According to r2SCAN+rVV10, NaAuTe (space group Pnma) (element: Na) has a vdW-corrected r2SCAN ω_min over optical modes at Γ and cell-doubling modes of 21 cm⁻¹.
According to r2SCAN+rVV10, the rubidium silver tantalum selenide RbAg2TaSe4 (space group No. 40) (element: Rb) has a vdW-corrected r2SCAN ω_min over optical modes at Γ and cell-doubling modes of -18 cm⁻¹.